Computed values

We ran DFT-r2SCAN on a (110)-oriented surface of tantalum tin antimonide Ta$_6$SnSb (No. 200) (outermost layer SnSb, subsurface 2 Ta and, on the other side, outermost layer 2 Ta, subsurface 2 Ta and 2 Ta) and found that its averaged surface energy E$_{surf}$ is 2.16 J/m2 and its isotropic part of the mean tensile surface stress is 3.4 N/m.
When the (010) surface of PbSn3Te4 (Cmmm) (ending in PbSnTe2 over Sn2Te2, from the bulk band edges) is calculated with r²SCAN+rVV10, the ionisation energy is 3.72 eV.
We ran r²SCAN with HSE06 band edges on Vac$_{\mathrm{Si}}$ in Cu$_2$BeSiS$_4$ (No. 121) (at the allowed chemical potentials that minimize its formation energy) (remark: further charges may be stable) and found that its energy of defect formation with the Fermi level at the gap centre is 3.16 eV.
When diffusion of the S$_{\mathrm{P}}$-Vac$_{\mathrm{P}}$ complex in zincblende indium phosphide (q = 0) is calculated with DFT-r2SCAN (remark: this method missed its lab check), the energy barrier for migration in three dimensions is 2.12 eV.
When a vanadium atom occupying a tin lattice site in Cu$_6$Zn$_3$Sn$_3$Se$_4$S$_8$ (No. 8) (site 2a: 0.67 0 0.84) is calculated with r²SCAN with HSE06 band edges, the unpaired-spin count for q = +1 is 0.00, the unpaired-spin count for q = 0 is 1 and the unpaired-spin count for q = -1 is 2.
We ran r²SCAN with HSE06 band edges on N on O's site in KNd(SO4)2·H2O (P21/c) (site 4e at 0.3 0.54 0.53) and found that its photoluminescence linewidth at 300 K for recombination of a conduction-band electron with the defect in charge state 0 is 0.83 eV.
We ran r²SCAN with HSE06 band edges on K$_{\mathrm{Ba}}$ in BaGeSi$_3$O$_9$ (No. 188) (remark: further charges may be stable) and found that its E$_{ZPL}$ (electron capture, initial charge 0) is 4.69 eV, its E$_{rel}$ (e⁻ capture at q = 0) is 1.34 eV, its mean energy of the phonons coupled to electron capture by a center of charge 0 is 80 meV, its lower limit of the Huang-Rhys parameter for electron capture at q = 0 is 16.8, its classical nonradiative multiphonon (NMP) barrier for electron capture in charge state 0 is 2.09 eV and its PL peak position for radiative electron capture by the 0 charge state is 3.35 eV.
We ran DFT-r2SCAN on the (001) surface of IrP2 (P21/c) (ending in P over P and Ir) and found that its specific surface energy is 1.56 J/m2.
When D03 Ta$_3$W(100) (No. 225) (outermost layer 2 Ta, subsurface TaW) is calculated with DFT-r2SCAN, the work function Φ is 3.81 eV.
When H$_{\mathrm{i}}$ in Bi$_{10}$O$_{12}$(SeO$_4$)$_3$ (No. 5) (Δμ from equilibrium with the host's decomposition products) is calculated with r²SCAN with HSE06 band edges, the energy of defect formation with the Fermi level at the gap centre is 0.45 eV.
We ran DFT-r2SCAN on the (100) surface of CuAuAl4 (P4/mmm) (ending in half a plane of CuAl2 over AuAl2) and found that its specific surface energy is 1.45 J/m2.
We ran DFT-HSE06 on boron diffusing interstitially in tetragonal zirconium dioxide (q = +3) (remark: With this defect the whole of the smaller supercell can distort from the tetragonal structure, and fall in r2SCAN by 0.2 eV; In earlier runs, with structures that HSE06 relaxed itself, its barrier was 1.13 eV, so r2SCAN's may not suit this or the later methods; this method missed its lab check) and found that its E$_m$ in the (0 0 1) plane is 1.24 eV.
When intermetallic Pt$_8$Al$_{21}$(100) (No. 88) (outermost layer a half layer of Al, subsurface Al and Al) is calculated with DFT-r2SCAN, the specific surface energy is 1.46 J/m2.
When N$_{\mathrm{Se}}$ in Ag$_2$BeGeSe$_4$ (No. 82) (at the allowed chemical potentials that minimize its formation energy) is calculated with r²SCAN with HSE06 band edges, the formation energy in the 0 charge state with the Fermi level at the valence band maximum is 3.01 eV and the formation energy in the -1 charge state with the Fermi level at the valence band maximum is 3.07 eV.
We ran DFT-r2SCAN on neutral Vac$_{\mathrm{Mn}}$ in intermetallic MnFe$_3$ (No. 194) (2c site (1/3, 2/3, 0.25), Mn-rich conditions) and found that its E$_f$ is 1.72 eV.
We ran DFT-r2SCAN on CsCl-type LuCd(110) (outermost layer LuCd, subsurface LuCd) and found that its displacement of surface lutetium atoms away from the middle of the slab is -0.01 Å and its displacement of surface cadmium atoms away from the middle of the slab is 0.02 Å.